compound; case; method; remark; pseudocubic short-axis length [Å]; pseudocubic lattice parameter b_pc, with a_pc ≤ b_pc ≤ c_pc [Å]; largest of the three pseudocubic cell lengths [Å]
monoclinic Hf₀.₅Zr₀.₅O₂, space group P21/c, doped with strontium (3.12% of cation sites) and containing 1.56% compensating oxygen vacancies; clamped to the polar phase's (001) plane at -3% biaxial strain, in its own lowest orientation, one quasi-random Zr16Hf15SrO63 cell; DFT (LDA); not checked against measurements; 4.853; 5.051; 5.364
tetragonal (P42/nmc) ZrO2 with Y on 6.25% of the cation sites, Ge on 3.12% of the cation sites and compensating vacancies on 1.56% of the O sites; stress-free, one quasi-random Zr29Y2GeO63 cell; DFT-PBEsol; not checked against measurements; 5.089; 5.089; 5.146
polar orthorhombic (Pca21) ZrO2; clamped to the polar phase's (111) plane at +2% biaxial strain, in its own lowest orientation; r²SCAN+rVV10; not checked against measurements; 5.101; 5.115; 5.321
Zr-substituted HfO₂ (monoclinic, P21/c) with a Zr cation fraction of 25%; stress-free, one quasi-random Hf24Zr8O64 cell; DFT (LDA); -; 5.057; 5.152; 5.221
aluminum-doped ZrO₂, antipolar orthorhombic phase (Pbca), 6.25% of cation sites doped, 1.56% of oxygen sites vacant as compensation; clamped to the polar phase's (111) plane at 0% biaxial strain, in its own lowest orientation, one quasi-random Zr30Al2O63 cell; DFT-r2SCAN; not checked against measurements; 5.059; 5.092; 5.248
Ca-doped polar orthorhombic ZrO₂ (Pca2₁) with Ca on 3.12% of cation sites and charge-compensating vacancies on 1.56% of O sites; clamped to the polar phase's (111) plane at +1% biaxial strain, in its own lowest orientation, one quasi-random Zr31CaO63 cell; DFT-r2SCAN; not checked against measurements; 5.097; 5.131; 5.311
antipolar orthorhombic (Pbca) HfO2 with Al on 12.5% of the cation sites and compensating vacancies on 3.12% of the O sites, with the dopants filling adjacent cation planes in turn, normal to the polar phase's a axis; stress-free, Hf28Al4O62 cell; DFT-r2SCAN; not checked against measurements; 4.990; 5.012; 5.185
calcium-doped HfO₂, antipolar orthorhombic phase (Pbca), 9.38% of cation sites doped, 4.69% of oxygen sites vacant as compensation; stress-free, one quasi-random Hf29Ca3O61 cell; DFT-r2SCAN; not checked against measurements; 5.062; 5.126; 5.201
Ce-substituted HfO₂ (monoclinic, P21/c) with a Ce cation fraction of 12.5%; clamped to the polar phase's (001) plane at +2% biaxial strain, in its own lowest orientation, one quasi-random Hf28Ce4O64 cell; DFT-r2SCAN; not checked against measurements; 5.185; 5.187; 5.395
Ge-doped monoclinic Hf₀.₅Zr₀.₅O₂ (P21/c) with 6.25% of cation sites doped and uncompensated O vacancies on 3.12% of O sites; stress-free, one quasi-random Hf15Zr15Ge2O62 cell; DFT-r2SCAN; not checked against measurements; 5.135; 5.190; 5.329
antipolar orthorhombic (Pbca) ZrO2 with Si on 6.25% of the cation sites, with the dopants filling adjacent cation planes in turn, normal to the polar phase's c axis; stress-free, Zr30Si2O64 cell; DFT-PBEsol; not checked against measurements; 5.019; 5.068; 5.262
t-phase HfO₂ (P42/nmc) with 6.25% Gd (cation-site basis) and 1.56% compensating O vacancies (O-site basis); clamped to the polar phase's (001) plane at +2% biaxial strain, in its own lowest orientation, one quasi-random Hf30Gd2O63 cell; DFT-PBEsol; "not checked against measurements; the tetragonal cell is distorted, and is tetragonal only on average"; 5.078; 5.137; 5.352
monoclinic (P21/c) ZrO2 with Gd on 6.25% of the cation sites and F on 3.12% of the anion sites; stress-free, one quasi-random Zr30Gd2O62F2 cell; DFT-PBEsol; not checked against measurements; 5.160; 5.222; 5.326
t-phase HfO₂ (P42/nmc) with 6.25% Y (cation-site basis) and 1.56% compensating O vacancies (O-site basis); clamped to the polar phase's (001) plane at +2% biaxial strain, in its own lowest orientation, one quasi-random Hf30Y2O63 cell; DFT (LDA); "not checked against measurements; the tetragonal cell is distorted, and is tetragonal only on average"; 5.023; 5.092; 5.298
Mg-doped polar orthorhombic Hf₀.₅Zr₀.₅O₂ (Pca2₁) with Mg on 3.12% of cation sites and charge-compensating vacancies on 1.56% of O sites; clamped to the polar phase's (001) plane at +2% biaxial strain, in its own lowest orientation, one quasi-random Zr16Hf15MgO63 cell; DFT (LDA); not checked against measurements; 4.932; 5.096; 5.292
antipolar orthorhombic (Pbca) Hf0.5Zr0.5O2 with Ga on 6.25% of the cation sites and compensating vacancies on 1.56% of the O sites; clamped to the polar phase's (111) plane at -3% biaxial strain, in its own lowest orientation, one quasi-random Hf15Zr15Ga2O63 cell; DFT-PBEsol; not checked against measurements; 4.943; 5.016; 5.169
orthorhombic antipolar HfO₂ (space group No. 61, Pbca) containing titanium on 6.25% of its cation sites; clamped to the polar phase's (111) plane at 0% biaxial strain, in its own lowest orientation, one quasi-random Hf30Ti2O64 cell; r²SCAN+rVV10; not checked against measurements; 4.981; 5.035; 5.212
tetragonal (P42/nmc) Hf0.5Zr0.5O2 with Y on 6.25% of the cation sites and compensating vacancies on 1.56% of the O sites; clamped to the polar phase's (111) plane at -1% biaxial strain, in its own lowest orientation, one quasi-random Hf15Zr15Y2O63 cell; r²SCAN+rVV10; not checked against measurements; 5.089; 5.093; 5.163
monoclinic ZrO₂, space group P21/c, doped with indium (6.25% of cation sites) and containing 1.56% compensating oxygen vacancies; clamped to the polar phase's (001) plane at +2% biaxial strain, in its own lowest orientation, one quasi-random Zr30In2O63 cell; DFT-PBEsol; not checked against measurements; 5.152; 5.161; 5.362
monoclinic HfO₂, space group P21/c, doped with magnesium (3.12% of cation sites) and containing 1.56% compensating oxygen vacancies; stress-free, one quasi-random Hf31MgO63 cell; DFT-PBEsol; not checked against measurements; 5.102; 5.168; 5.271
Ce-substituted ZrO₂ with the tetragonal P42/nmc structure and an Ce cation fraction of 6.25%; stress-free, one quasi-random Zr30Ce2O64 cell; DFT-HSE06; not checked against measurements; 5.095; 5.097; 5.218
barium-doped ZrO₂, antipolar orthorhombic phase (Pbca), 3.12% of cation sites doped, 1.56% of oxygen sites vacant as compensation; clamped to the polar phase's (111) plane at -2% biaxial strain, in its own lowest orientation, one quasi-random Zr31BaO63 cell; DFT-r2SCAN; not checked against measurements; 5.023; 5.100; 5.256
monoclinic ZrO₂, space group P21/c, doped with lanthanum (6.25% of cation sites) and containing 1.56% compensating oxygen vacancies; clamped to the polar phase's (001) plane at +1% biaxial strain, in its own lowest orientation, one quasi-random Zr30La2O63 cell; DFT-r2SCAN; not checked against measurements; 5.150; 5.291; 5.370
Te-substituted Hf₀.₅Zr₀.₅O₂ (monoclinic, P21/c) with a Te cation fraction of 3.12%; stress-free, one quasi-random Zr16Hf15TeO64 cell; DFT-PBEsol; not checked against measurements; 5.123; 5.197; 5.299
antipolar orthorhombic Hf₀.₅Zr₀.₅O₂ (Pbca) with 6.25 cat.% Y, 6.25 cat.% Sc and charge-compensating oxygen vacancies (3.12% of O sites); stress-free, one quasi-random Hf14Zr14Y2Sc2O62 cell; DFT-PBEsol; not checked against measurements; 5.047; 5.087; 5.217
Ca-doped polar orthorhombic HfO₂ (Pca2₁) with Ca on 3.12% of cation sites and charge-compensating vacancies on 1.56% of O sites; clamped to the polar phase's (001) plane at -2% biaxial strain, in its own lowest orientation, one quasi-random Hf31CaO63 cell; r²SCAN+rVV10; not checked against measurements; 4.921; 5.131; 5.257
non-polar orthorhombic (Pbcn) HfO2 with Y on 3.12% of the cation sites and Nb on 3.12% of the cation sites; stress-free, one quasi-random Hf30YNbO64 cell; DFT-PBEsol; not checked against measurements; 4.913; 5.203; 5.717
P42/nmc ZrO₂ with 12.5 cation% Ge layered plane by plane into adjacent cation planes normal to the polar phase's c-axis; stress-free, Zr28Ge4O64 cell; DFT-PBEsol; not checked against measurements; 5.019; 5.061; 5.177
t-phase HfO₂ (P42/nmc) with 6.25% Sc (cation-site basis) and 1.56% compensating O vacancies (O-site basis); clamped to the polar phase's (111) plane at +1% biaxial strain, in its own lowest orientation, one quasi-random Hf30Sc2O63 cell; DFT (LDA); "not checked against measurements; the tetragonal cell is distorted, and is tetragonal only on average"; 5.004; 5.054; 5.097
aluminum and gallium co-doped monoclinic Hf₀.₅Zr₀.₅O₂ (P21/c) on 6.25% and 6.25% of cation sites respectively, with 3.12% of O sites vacant for charge compensation; stress-free, one quasi-random Hf14Zr14Al2Ga2O62 cell; DFT (LDA); not checked against measurements; 5.042; 5.103; 5.227
P21/c monoclinic HfO₂ with cation-site La (3.12%) and anion-site F (1.56%); stress-free, one quasi-random Hf31LaO63F cell; r²SCAN+rVV10; not checked against measurements; 5.115; 5.201; 5.274
antipolar orthorhombic (Pbca) HfO2 with Nb on 3.12% of the cation sites and N on 1.56% of the anion sites; stress-free, one quasi-random Hf31NbO63N cell; r²SCAN+rVV10; not checked against measurements; 4.987; 5.045; 5.219